Compound; System; Method; Remark; Result
rutile-structured TiO₂ with Ti-site Sn substitution (2 in 8 f.u.); single quasirandom supercell with P1 symmetry at zero stress; r2SCAN+rVV10; not checked against measurements; "O-projected weight of the valence band edge 0.99; Ti weight at the conduction band minimum (CBM) 0.86; O weight at the conduction band minimum (CBM) 0.08; Sn weight at the conduction band minimum (CBM) 0.05"
anatase TiO₂ supercell of 16 formula units with 1 Ti replaced by Pb and 1 O vacancy; lowest in energy of the configurations tested, no applied stress, space group Pm; r2SCAN+rVV10; not checked against measurements; "O-projected weight of the valence band edge 0.74; Pb-projected weight of the valence band edge 0.20; Ti-projected weight of the valence band edge 0.06; Ti weight at the conduction band minimum (CBM) 0.97"
Ruddlesden-Popper Sr2TiO4 with 2 Sn for Ti in 4 formula units; lowest arrangement found, stress-free, space group Cmmm; r2SCAN+rVV10; "not checked against measurements; its symmetry isn't settled"; "O-projected weight of the valence band edge 0.98; Ti weight at the conduction band minimum (CBM) 0.86; O weight at the conduction band minimum (CBM) 0.08"
periodic stack of TiO₂ and SiO₂ (001) layers sharing one rutile lattice; 5 cation layers alternating with 1, no applied stress, C2/m space group; r2SCAN+rVV10; not checked against measurements; "O-projected weight of the valence band edge 0.97; Ti weight at the conduction band minimum (CBM) 0.91; O weight at the conduction band minimum (CBM) 0.08"
(Ga, Nb) co-doped SrTiO₃ perovskite (1 Ga and 1 Nb on Ti sites per 8 f.u.); energetically preferred among sampled configurations, mechanically free, P1 structure; r2SCAN+rVV10; not checked against measurements; "O-projected weight of the valence band edge 0.97; Ti weight at the conduction band minimum (CBM) 0.78; Nb weight at the conduction band minimum (CBM) 0.15; O weight at the conduction band minimum (CBM) 0.05"
(001) rs-SrO/rs-BaO SL; 3 cation layers alternating with 1, no applied stress, P4/mmm space group; r2SCAN+rVV10; not checked against measurements; "O-projected weight of the valence band edge 0.84; Ba-projected weight of the valence band edge 0.15; Sr weight at the conduction band minimum (CBM) 0.69; Ba weight at the conduction band minimum (CBM) 0.29"
perovskite SrTiO3 with 1 La for Sr and 1 Al for Ti in 4 formula units; lowest arrangement found, (001) film at -2% biaxial strain, space group P2; r2SCAN+rVV10; "not checked against measurements; for one orientation of the dopants"; "O-projected weight of the valence band edge 0.97; Ti weight at the conduction band minimum (CBM) 0.96"
(N, F) co-doped rutile TiO₂ with 1 N and 1 F on O sites in 8 formula units; lowest-energy config. found, stress = 0, SG Cm; r2SCAN+rVV10; not checked against measurements; "O-projected weight of the valence band edge 0.69; N-projected weight of the valence band edge 0.22; Ti-projected weight of the valence band edge 0.09; Ti weight at the conduction band minimum (CBM) 0.95"
TiO₂ (anatase, 8 f.u.) with In on 2 of the Ti sites and Cl on 2 of the O sites; lowest-energy config. found, stress = 0, SG Cm; r2SCAN+rVV10; "not checked against measurements; the anatase cell is probably only metastable"; "O-projected weight of the valence band edge 0.74; Cl-projected weight of the valence band edge 0.21; Ti weight at the conduction band minimum (CBM) 0.95; O weight at the conduction band minimum (CBM) 0.05"
rutile-type TiO₂ with 2 substitutional Ga on the Ti sublattice and 1 vacancy on the O sublattice per 8-formula-unit cell; epitaxial (110) film at a biaxial strain of 0%, most stable of the arrangements tested, Cm phase; r2SCAN+rVV10; "not checked against measurements; for one orientation of the dopants"; "O-projected weight of the valence band edge 0.98; Ti weight at the conduction band minimum (CBM) 0.88; Ga weight at the conduction band minimum (CBM) 0.06; O weight at the conduction band minimum (CBM) 0.06"
TiO₂ (anatase); Imma phase under +2% (100) epitaxial strain; r2SCAN+rVV10; not checked against measurements; "O-projected weight of the valence band edge 0.98; Ti weight at the conduction band minimum (CBM) 0.98"
Ruddlesden-Popper phase Ca₃Ti₂O₇; (001) film at 0% biaxial strain, space group Cmc21; r2SCAN+rVV10; not checked against measurements; "O-projected weight of the valence band edge 0.96; Ti weight at the conduction band minimum (CBM) 0.94"
perovskite modification of BaTiO₃; pseudomorphic (110) layer, equibiaxial strain 0%, crystal symmetry R3m; r2SCAN+rVV10; not checked against measurements; "O-projected weight of the valence band edge 0.99; Ti weight at the conduction band minimum (CBM) 0.89; O weight at the conduction band minimum (CBM) 0.10"
8-formula-unit SrTiO₃ perovskite supercell with 1 Sc substituted for Ti and 1 F for O; lowest-energy config. found, stress = 0, SG Cm; r2SCAN+rVV10; not checked against measurements; "O-projected weight of the valence band edge 0.97; Ti weight at the conduction band minimum (CBM) 0.93"
perovskite SrTiO₃ with 2 substitutional In_Ti and 1 V_O in 4 formula units; lowest-energy config. found, stress = 0, SG Cm; r2SCAN+rVV10; not checked against measurements; "O-projected weight of the valence band edge 0.97; In weight at the conduction band minimum (CBM) 0.43; O weight at the conduction band minimum (CBM) 0.37; Ti weight at the conduction band minimum (CBM) 0.11; Sr weight at the conduction band minimum (CBM) 0.09"
perovskite modification of BaSnO₃; (110) film at 0% biaxial strain, space group Pm-3m; r2SCAN+rVV10; not checked against measurements; "O-projected weight of the valence band edge 0.99; Sn weight at the conduction band minimum (CBM) 0.70; O weight at the conduction band minimum (CBM) 0.29"
anatase TiO₂ co-doped with 1 Al substituting for Ti and 1 interstitial Li per 8 formula units; energetically preferred among sampled configurations, mechanically free, P222 structure; r2SCAN+rVV10; not checked against measurements; "O-projected weight of the valence band edge 0.97; Ti weight at the conduction band minimum (CBM) 0.98"
layered perovskite Sr₂TiO₄ (Ruddlesden-Popper type) with Sn occupying 1 of the Ti sites in every 4 formula units; P4/m structure at its equilibrium lattice parameters; r2SCAN+rVV10; not checked against measurements; "O-projected weight of the valence band edge 0.98; Ti weight at the conduction band minimum (CBM) 0.95"
perovskite-type SrTiO₃ in which barium replaces 4 of the strontium atoms in 8 formula units; one quasi-random cell, (001) film at 0% biaxial strain, space group Cc; r2SCAN+rVV10; "not checked against measurements; for one orientation of the dopants"; "O-projected weight of the valence band edge 0.99; Ti weight at the conduction band minimum (CBM) 0.91; O weight at the conduction band minimum (CBM) 0.06"
perovskite-type BaTiO₃ in which calcium replaces 3 of the barium atoms in 8 formula units; one quasi-random cell, stress-free, space group Pmm2; r2SCAN+rVV10; not checked against measurements; "O-projected weight of the valence band edge 0.99; Ti weight at the conduction band minimum (CBM) 0.96"
rutile-phase TiO₂ doped substitutionally with 1 Lu in place of Ti and interstitially with 1 H per 8 formula units; energetically preferred among sampled configurations, mechanically free, P1 structure; r2SCAN+rVV10; "not checked against measurements; 4f levels left out"; "O-projected weight of the valence band edge 0.97; Ti weight at the conduction band minimum (CBM) 0.95"
rutile-structured TiO₂ with Ti-site Hf substitution (4 in 8 f.u.); SQS, no configurational averaging, zero stress, space group: Cm; r2SCAN+rVV10; not checked against measurements; "O-projected weight of the valence band edge 0.99; Ti weight at the conduction band minimum (CBM) 0.86; Hf weight at the conduction band minimum (CBM) 0.08; O weight at the conduction band minimum (CBM) 0.06"
rutile-structured TiO₂ with Ti-site Ge substitution (1 in 8 f.u.); (110)-oriented film, in-plane lattice parameters fixed to those of SnO₂, space group P1; r2SCAN+rVV10; "not checked against measurements; for one orientation of the dopants"; "O-projected weight of the valence band edge 0.99; Ti weight at the conduction band minimum (CBM) 0.86; O weight at the conduction band minimum (CBM) 0.08; Ge weight at the conduction band minimum (CBM) 0.05"
periodically repeated stack of (100)-oriented TiO₂ and SnO₂ layers on a common anatase lattice; 1 and 1 cation planes in turn, stress-free, space group Pmma; r2SCAN+rVV10; not checked against measurements; "O-projected weight of the valence band edge 0.95; Ti weight at the conduction band minimum (CBM) 0.98"
perovskite SrTiO3 with 6 Zr for Ti in 8 formula units; one quasi-random cell, stress-free, space group P21; r2SCAN+rVV10; not checked against measurements; "O-projected weight of the valence band edge 0.96; Ti weight at the conduction band minimum (CBM) 0.72; Zr weight at the conduction band minimum (CBM) 0.16; O weight at the conduction band minimum (CBM) 0.08"
periodic stack of TiO₂ and ZrO₂ (100) layers sharing one rutile lattice; m = 3 and n = 3 cation layers, stress σ = 0, P2; r2SCAN+rVV10; not checked against measurements; "O-projected weight of the valence band edge 0.99; Ti weight at the conduction band minimum (CBM) 0.93; O weight at the conduction band minimum (CBM) 0.05"
(001) rs-MgO/rs-BeO SL; m = 3 and n = 1 cation layers, stress σ = 0, P21; r2SCAN+rVV10; "not checked against measurements; functionals give different space groups"; "O-projected weight of the valence band edge 0.97; O weight at the conduction band minimum (CBM) 0.49; Mg weight at the conduction band minimum (CBM) 0.31; Be weight at the conduction band minimum (CBM) 0.20"
rutile-structured TiO₂ with Ti-site Te substitution (4 in 8 f.u.); single quasirandom supercell with P1 symmetry at zero stress; r2SCAN+rVV10; "not checked against measurements; functionals give different forms of the rutile cell"; "O-projected weight of the valence band edge 0.67; Te-projected weight of the valence band edge 0.23; Ti-projected weight of the valence band edge 0.10; Ti weight at the conduction band minimum (CBM) 0.85; O weight at the conduction band minimum (CBM) 0.10; Te weight at the conduction band minimum (CBM) 0.05"
rutile TiO₂; (100) film strained 50% of the way to the lattice of IrO2, space group Pnn2; r2SCAN+rVV10; "not checked against measurements; functionals give different space groups"; "O-projected weight of the valence band edge 0.99; Ti weight at the conduction band minimum (CBM) 0.96"
rutile TiO₂; (110) film clamped to the lattice of SnO2, space group Ima2; r2SCAN+rVV10; not checked against measurements; "O-projected weight of the valence band edge 0.99; Ti weight at the conduction band minimum (CBM) 0.93; O weight at the conduction band minimum (CBM) 0.07"
(Gd, Ta) co-doped rutile TiO₂ with 1 Gd and 1 Ta on Ti sites in 8 formula units; energetically preferred among sampled configurations, mechanically free, P1 structure; r2SCAN+rVV10; "not checked against measurements; 4f levels left out"; "O-projected weight of the valence band edge 0.98; Ti weight at the conduction band minimum (CBM) 0.92; O weight at the conduction band minimum (CBM) 0.05"
rock-salt MgO with 4 Be for Mg in 16 formula units; one quasi-random cell, (001) film at 0% biaxial strain, space group P1; r2SCAN+rVV10; not checked against measurements; "O-projected weight of the valence band edge 0.97; O weight at the conduction band minimum (CBM) 0.51; Mg weight at the conduction band minimum (CBM) 0.33; Be weight at the conduction band minimum (CBM) 0.16"